DFT results

Q: What does N12 give for BaIrIn2 (R3m)?
A: The mean density of states in a window of roughly ±0.4 eV centred on E_F is 0.584 states/eV per atom.

Q: What does r2SCAN meta-GGA give for the HfTa₃WC₅ (110) surface (I4mm, no. 107) (film 4.5 angstroms in thickness)?
A: The average nearest-neighbor distance is 2.144 Å, the separation of the film's two opposite outermost atomic planes is 2.280 Å and the shortest nearest-neighbor distance is 2.071 Å.

Task: estimate the PET-OMAD-S (machine-learned potential) result for a neutral Ag vacancy (V_Ag) (next to 6 Ag and 6 In) in Ag₅In₄ (P1̄, no. 2) (supercell of 36 atoms, under indium-rich conditions) (remark: doubtful).
Answer: formation enthalpy 0.40 eV

Q: What does r2SCAN meta-GGA give for a neutral Cu vacancy (V_Cu) in LaAgCuZn₃ (P6̄m2, no. 187) (simulation box of 36 atoms)?
A: The mean outward relaxation of the nearest neighbours around the defect is 0.016 Å and the maximum change in position of a host atom is 0.096 Å.

Task: estimate the r²SCAN+SOC result for substitutional Sr on the Ca site (Sr_Ca) in CaMgLa₂ (P4/mmm, no. 123) (1 out of 8).
Answer: mean density of states in a window of roughly ±0.4 eV centred on E_F 1.149 states/eV per atom

Q: What does BEEF-vdW give for V₅Te₄ (I4/m, no. 87) (remark: doubtful)?
A: The magnetization M is 0.90 Bohr magnetons per atom.

Task: estimate the r2SCAN meta-GGA result for Sb substituting for Ga in hexagonal YGaO3 (P63cm) (1 in 6).
Answer: calculated width of the largest electronic gap close to E_F 2.458 eV and calculated energy gap between occupied and unoccupied states 2.458 eV

Q: What does DFT (PBEsol) give for Fe₂Co₂Ni₅Au₃ (Cm, no. 8)?
A: The mean nearest-neighbour (NN) distance of nickel for a coordination number of 12 is 2.588 Å and the mean nearest-neighbour (NN) distance of gold for a coordination number of 12 is 2.624 Å.

Task: estimate the optB88-vdW result for Cu substituting for Pt in PtZn3 (Pm-3m) (1 in 8) (remark: doubtful: it includes the strain energy of another functional's geometry).
Answer: substitutional energy 1.30 eV

Task: estimate the r2SCAN meta-GGA result for SrPd₂As₂P₂ (Immm, no. 71).
Answer: mean density of states in a window of roughly ±0.4 eV centred on E_F 0.256 states/eV per atom, Hill-averaged shear modulus G_H 24.67 GPa, E_Hill 67.57 GPa, polycrystalline Poisson's ratio ν (Hill average) 0.370, longitudinal sound velocity v_l (polycrystalline) 4.568 km/s and aggregate shear-wave velocity V_S 2.077 km/s

Q: What does HSE06 hybrid DFT give for a neutral Rb antisite on the Fr site (Rb_Fr) in FrRbSb₃ (Fmmm, no. 69) (pure-element reservoirs, 30-atom supercell)?
A: The formation enthalpy is 0.03 eV.

Task: estimate the HSE12 result for Cd substituting for Hg in Cu2HgGeSe2Te2 (C2) (1 in 4).
Answer: mean density of states in a window of roughly ±0.4 eV centred on E_F 0.005 states/eV per atom

Task: estimate the DFT (PBEsol) result for the TaFeGe (112̄0) surface (P6₃mc, no. 186) (film 4.1 angstroms in thickness).
Answer: work function Φ 4.56 eV

Q: What does SevenNet-l3i5 (machine-learned potential) give for the (110) surface of Cs2AgRhF6 (Fm-3m) (9.3 Å film)?
A: The γ_surf is 0.26 J/m2.

Task: estimate the HSE06 hybrid DFT result for substitutional Pd on the Cu site (Pd_Cu) in AuCu₂InSn₄ (P3̄m1, no. 164) (1 out of 8).
Answer: substitutional energy -1.38 eV

Task: estimate the r2SCAN meta-GGA result for substitutional P on the O site (P_O) (next to 1 Ni and 3 Ti) in NiTi₂O₅ (Cmcm, no. 63) (1 out of 30).
Answer: a-axis length 3.873 Å, lattice constant b 9.584 Å, c-axis length 9.891 Å, doped-site bond distance d_avg, averaged over the 4 nearest neighbours 2.341 Å and lattice volume change on a per-atom basis 2.236 %

Q: What does r²SCAN-L give for neutral interstitial In (Inᵢ) in ordered InAs₀.₄Sb₀.₆ (C2/m, no. 12) (simulation box of 30 atoms)?
A: The mean density of states in a window of roughly ±0.4 eV centred on E_F is 0.447 states/eV per atom.

Task: estimate the r2SCAN meta-GGA result for substitutional Cu on the vanadium site (Cu_V) in B2 VRu (x_Cu = 12.5%).
Answer: mean density of states in a window of roughly ±0.4 eV centred on E_F 1.089 states/eV per atom

Task: estimate the r2SCAN meta-GGA result for the (11-20) surface of LiYbPb (P-6m2) (9.7 Å film).
Answer: calculated energy band gap 0.00 eV

Task: estimate the r²SCAN+SOC result for a neutral Al vacancy (Vac_Al) (site 1 of 2) in V₁₂Al₃Sn (Pmmm, no. 47) (simulation box of 32 atoms).
Answer: mean density of states in a window of roughly ±0.4 eV centred on E_F 1.217 states/eV per atom

Q: What does r²SCAN+D3(BJ) give for a neutral Ga vacancy (V_Ga) (site 3 of 3) in In₄Ga₃As₇ (P1, no. 1) (pure-element reservoirs, 28-atom supercell) (remark: doubtful: it includes the strain energy of another functional's geometry)?
A: The formation enthalpy is 3.80 eV.

Task: estimate the N12-SX result for Ba₂BiSbO₆ (R3̄, no. 148).
Answer: calculated energy band gap 3.06 eV

Task: estimate the HSE06 hybrid DFT result for substitutional Ir on the Ru site (Ir_Ru) in Ru₂ZnO₆ (P4₂/mnm, no. 136) (1 out of 8) (remark: doubtful: the average over energy may be far from the value at the Fermi level itself, and can even change the other way).
Answer: mean density of states in a window of roughly ±0.4 eV centred on E_F 0.387 states/eV per atom

Q: What does r2SCAN meta-GGA give for substitutional Pd on the Nb site (Pd_Nb) in WC-type NbN (1 out of 18)?
A: The a-axis length is 2.961 Å, the c-axis length is 2.867 Å, the doped-site bond distance d_avg, averaged over the 6 nearest neighbours is 2.388 Å and the lattice volume change on a per-atom basis is 0.222 %.

Task: estimate the HSE06 hybrid DFT result for the Nb₃Si₂ (101) surface (P4/mbm, no. 127) (film 9.3 angstroms in thickness) (remark: doubtful: it includes the strain energy of another functional's geometry).
Answer: γ_surf 2.70 J/m2

Task: estimate the r²SCAN+D3(BJ) result for a sheet of TaNbCSe2 (P3m1) (1 layer).
Answer: cleaving energy 0.53 J/m2

Q: What does DFT (PBEsol) give for TiTaFeCo (F4̄3m, no. 216)?
A: The magnetization M is 0.42 Bohr magnetons per atom.

Task: estimate the rev-vdW-DF2 result for the Pd₄Ag₃ (001) surface (I4/mmm, no. 139) (film 14.0 angstroms in thickness).
Answer: mean density of states in a window of roughly ±0.2 eV centred on E_F 0.958 states/eV per atom

Task: estimate the r2SCAN meta-GGA result for substitutional Y on the La site (Y_La) in La₂Au₃GaAl₄ (C222, no. 21) (1 out of 6).
Answer: substitutional energy 0.33 eV

Q: What does mBEEF give for substitutional Ru on the Rh site (Ru_Rh) in RhAs₃ (Im3̄, no. 204) (1 out of 8) (remark: doubtful: it includes the strain energy of another functional's geometry)?
A: The substitutional energy is 0.78 eV.

Task: estimate the HSE06 hybrid DFT result for the Ni₃Fe (110) surface (P4/mmm, no. 123) (film 7.0 angstroms in thickness) (remark: doubtful).
Answer: work function Φ 4.24 eV

Q: What does DFT (PBEsol) give for a neutral Ge vacancy in BeHgGeSe4 (I-4) (35-atom cell, from the pure elements)?
A: The formation enthalpy is 4.06 eV.